Computed values

cubic In2O3 (space group Ia-3) in which Sb replaces 3.12% of the In atoms (9.5×10²⁰ cm⁻³) (uncharged dopants in a regular array, each next to 6 oxygen atoms, r2SCAN lattice as before doping, point symmetry -3 at the dopant, SOC ignored) was studied in TASK on r²SCAN geometries (remark: not checked against measurements; another form is close in energy, and other methods may prefer it; its carriers just fill a band of the ordered array, and might be free in a random alloy), where its rms electron–defect scattering matrix element of the dopant multiplied by supercell volume Ω, for q = 0.62 Å⁻¹ at 1.21 eV from the conduction band edge equals 210 eV Å³.

A surface Ru atom (bonded to 9 Ru, and to Cl of the adsorbate; level with the adsorbate-free surface's top heavy atom; one of 6 alike) beside reacted InCl3 (split into ClIn (on Ru) and 2 × Cl (on Ru)) on bare Ru(0001) slab (adsorbed at an areal density of 0.99/nm²) was studied in RPBE ΔSCF on r²SCAN+rVV10 geometries (remark: its lab check passed, but had no case like this; other products may be lower), where its Ru 3d5/2 BE (vs. E_F, one-point calibration to experiment) equals 279.74 eV and its Ru 3d5/2 BE shift from the substrate signal equals -0.25 eV.

An ordered monolayer of the thiol C11H24OS (R-SH → RS* + ½ H2, R = 11-hydroxyundecyl) on adsorbate-free Co(0001) surface (1-molecule cell, 4.76 molecules/nm²) was studied in r²SCAN+rVV10 on rev-vdW-DF2 geometries (remark: not checked against measurements; uncertain by about 0.2 μB), where its coating-induced spin moment change of the ferromagnetic slab equals 0.1 μB per molecule.

The ligand transfer F* + AlCl(CH3)2 → Cl* + AlF(CH3)2, which hands Cl to a top Ga atom (originally bonded to 3 F and 2 O; already with 2 Cl in place of as many F) on fluorinated β-Ga2O3(010) with 11.6×10¹⁴ F/cm² (1.37 nm² surface cell) was studied in rev-vdW-DF2//r²SCAN+rVV10 (remark: not checked against measurements; other bonds change too; the surface is metastable, as it has a lower form), where its energy of the adsorbed products relative to the separated reactants, before desorption equals -1.47 eV.

the reaction Mo((CH3)3CN)(NH3)* → Mo((CH3)3CN)* + NH3* on Mo/N-terminated β-Mo2N(001) was studied in r²SCAN+rVV10//rev-vdW-DF2 (remark: the same calculation in rev-vdW-DF2 missed its lab check), where its energy barrier for the surface reaction from the adsorbed initial state equals 0.73 eV.

I in place of one Si atom in the top plane of the Si-terminated tetragonal MoSi2(112) surface (I relaxes off the site) was studied in BEEF-vdW on rescaled rev-vdW-DF2 geometries (remark: the same calculation in rev-vdW-DF2 missed its lab check on pure metals), where its I-for-Si substitutional energy with μ(I) = E(HI, gas) − ½E(H2, gas) and μ(Si) = E(solid Si) per atom equals -0.53 eV and its segregation energy relative to the equivalent site 4.4 Å below the surface (negative if this site is favored) equals -4.57 eV.

Within harmonic transition-state theory on r²SCAN+rVV10//rev-vdW-DF2, NH3* + O* -> NH2* + OH* on N/Ti-terminated TiN (100) (remark: the same calculation in rev-vdW-DF2 missed its lab check on barriers; no saddle was found on the path) is found to have a log10 of the reverse rate coefficient in s⁻¹ per surface site at 300 °C, for unit coverages of the reacting species of 13.1.

Within GGA-PBEsol, randomly distributed substitutional H on N sites in HfN [Fm-3m] (defect-to-lattice-site ratio 12.0:100, corresponding to 24% of the nitrogen positions) is found to have an rms displacement u_rms of atoms from their lattice sites of 0.04 angstrom and a largest principal strain against the perfect crystal at equal volume (in any cell, uncertain by up to 2 points) of 0.2 %.

gaseous AlMe(OEt) (name: ethoxo(methyl)aluminium) was studied in binary-encounter-Bethe (BEB) theory on Hartree-Fock orbitals with an ωB97M-V threshold (remark: not checked against measurements), where its total EI cross section (8 eV) equals 0.192 Å², its total EI cross section (10 eV) equals 0.621 Å², its total EI cross section (12 eV) equals 1.02 Å², its total EI cross section (15 eV) equals 2.21 Å², its total EI cross section (20 eV) equals 5.07 Å² and its total EI cross section (30 eV) equals 9.14 Å².

Within LAK, oxygen vacancy in Ru(0001)/a-Al2O3/Ru(0001) stack (3-fold Al-coordinated site in a-Al2O3, 5.4 Å from the electrode's outermost plane at interface 1, 10.5×10¹³ cm⁻²) (remark: one site in one model; only metastable here; includes a wider rearrangement of the stack; not checked against measurements) is found to have a defect formation energy for electrons exchanged with the electrode Fermi level, with respect to O2 molecules of 6.49 eV, a scavenging energy for moving this site's O to an interstitial site inside the electrode (negative = favourable) of 7.51 eV and a reaction energy for moving this site's oxygen atom to the nearer interface (negative = exothermic) of 3.50 eV.

A Ga atom (bonded to 4 O; 3.43 Å from the defect) at an O vacancy holding two H (charge +2; as one H on metal and a hydroxyl; the missing O was bonded to 2 In, 1 Ga and 1 Zn; nearest metals Ga at 1.9 Å, In at 2.2 Å, In at 2.6 Å, Zn at 2.6 Å and Zn at 3.5 Å) in amorphous InGaZnO4 of low density (4.75 g/cm³) was studied in r²SCAN (remark: such values missed their lab check; a learned potential made the glass), where its ⁷¹Ga quadrupole coupling constant (C_Q) equals 21.4 MHz and its quadrupole asymmetry parameter η equals 0.72.

initially clean amorphous HfO2 with 2.5 O atoms per nm² each replaced by 2 Br (1.20 nm² surface cell) was studied in rev-vdW-DF2//r²SCAN+rVV10 (remark: a rebuilt layer, which a real surface needn't reach; one patch of a glass that a learned potential made), where its surface-modification-induced change in vacuum level relative to the electrostatic potential at the slab center equals 0.31 eV.

Within harmonic transition-state theory on r²SCAN+rVV10//rev-vdW-DF2, the reaction CH2NC(CH3)NCH2* → CH2NC(CH3)NCH* + H* on Ni-terminated δ-Ni2Si(100) (axes b < a < c) (remark: the same calculation in rev-vdW-DF2 missed its lab check on barriers) is found to have a log10 k_fwd (s⁻¹) at 200 °C of 5.7, a log10 k_fwd (s⁻¹) at 300 °C of 7.1, a log10 k_fwd (s⁻¹) at 400 °C of 8.0 and a log10 of the reverse rate coefficient in s⁻¹ per surface site at 300 °C, for unit coverages of the reacting species of 9.3.

Within PBEsol ΔSCF on r²SCAN+rVV10 geometries, a surface Al atom (bonded to 3 O, and to N of the adsorbate; 0.3 Å above the adsorbate-free surface's top heavy atom; one of 3 alike) beside intact adsorbed Zr(NEtMe)4 on bare alpha-Al2O3 (0001) (adsorbed at an areal density of 0.73/nm²) (remark: its lab check passed, but had no case like this; its calibration, in a metal, may not carry over) is found to have an Al 2p3/2 core-level binding energy (CLBE, from the surface's pre-adsorption vacuum level, aligned to one measured peak) of 77.88 eV.

a stack of amorphous SiO2 between TaN(001) electrodes with 4.0 more O per nm² (interface 2) was studied in r²SCAN (remark: one small model of the interface; the same calculation in HSE06 failed its lab check), where its oxide conduction band minimum relative to the Fermi level equals 2.95 eV.

A Cl atom (in Cl4W; bonded to W, and to Mo of the surface; one of 2 alike) of the adsorbed product of the step WCl5 → WCl4* + Cl* on bare Mo(110) slab (adsorbed at an areal density of 0.89/nm²) was studied in r²SCAN ΔSCF on r²SCAN+rVV10 geometries (remark: its lab check passed, but had no case like this; the product may have lower forms), where its Cl 2p3/2 BE (vs. E_F, one-point calibration to experiment) equals 199.04 eV.

the SnS-type SnSe monolayer (in a form with no polar shift, on the polar form's lattice) was studied in GGA-PBEsol (remark: not checked against measurements; it has no polar well), where its E − E_polar equals 0.00 meV per 4-atom cell.

An O atom (bonded to 2 In and 1 Ga; 2.47 Å from the defect) at an O vacancy holding one H (charge +1; as H on metal; the missing O was bonded to 1 In and 2 Ga; nearest metals Ga at 2.1 Å, Ga at 2.5 Å, In at 3.1 Å, Ga at 3.2 Å and Ga at 3.6 Å) in amorphous In-Ga-O with In:Ga = 2:1 was studied in LAK on r²SCAN geometries (remark: such values missed their lab check; a learned potential made the glass), where its C_Q(¹⁷O) equals 4.33 MHz.

Within HSE, polar orthorhombic (Pca21) ZrO2 with La on 6.25% of the cation sites, Gd on 6.25% of the cation sites and compensating vacancies on 3.12% of the O sites (stress-free, one quasi-random Zr28La2Gd2O62 cell, single domain, axis 1 the long one and 3 along the polarization as counted from fluorite) (remark: not checked against measurements; the polar phase is strongly distorted) is found to have a stiffness tensor element c44 of 62 GPa, a stiffness tensor element c55 of 54 GPa and a stiffness tensor element c66 of 75 GPa.

initially bare CoSi2(111), ending in a Si-Co-Si trilayer, after adsorbing 8.2 F per nm² (1.10 nm² surface cell) was studied in r²SCAN+rVV10, where its mean net atomic charge (Bader) of added F with 1 Si neighbours equals -0.86 e and its average F-Si distance for added F with 1 bonded Si neighbors equals 1.588 angstrom.

rutile TiO2 with 2 Sc for Ti and 1 O vacancy in 8 formula units (lowest arrangement found, (110) film at +2% biaxial strain, space group Imm2, the ideal rutile cell's axes a ≤ b, single domain at 0 K and fixed strain) was studied in LDA (remark: the same calculation in r2SCAN+rVV10 missed its lab check; functionals disagree on whether it's polar; for one orientation of the dopants; undoped rutile TiO2 comes out much too soft), where its avg. static dielectric constant κ equals 85.5, its out-of-plane static κ equals 25.0, its ε_a(0) equals 100, its zero-frequency dielectric constant for E ∥ b equals 100 and its zero-frequency relative permittivity for E ∥ c equals 55.7.

H_i defect in amorphous Ga-Zn oxide, cation ratio Ga:Zn = 2:1 (-1 charge, hydroxyl H on an O linked to Ga at 2.00, 2.14 Å and Zn at 2.15 Å, next O at 2.01 Å from H) was studied in r²SCAN (remark: a learned potential made the glass; this method's wavenumbers just missed their lab check), where its harmonic O–H bond-stretching wavenumber equals 3522 cm^-1, its O–H distance equals 0.976 angstrom and its Bader charge of the hydrogen atom equals 0.60 e.

Within ωB97M-V//ωB97X-D3(BJ), gaseous AlCpMe2 (name: (cyclopentadienyl)dimethylaluminium) (remark: not checked against measurements; the ion is at best metastable) is found to have an AEA (anion rearranges) of -0.17 eV and a vertical detachment energy of the rearranged negative ion of 0.97 eV.

A C atom (in CH3Al; bonded to 3 H and Al) of the adsorbed product of the step N-H* + N-AlMe2* → (N)2AlMe* + CH4 (earlier: AlMe3 monomer binds at N-H and loses Me as CH4) on AlN(10-10), with one NH2 on each top Al and one H on each top N (coverage 1.08 per nm²) was studied in HSE06 ΔSCF on r²SCAN+rVV10 geometries (remark: not checked against measurements; the product may have lower forms), where its C 1s core-level shift with respect to C bound to 3 H and Al in gaseous TMA equals -1.49 eV.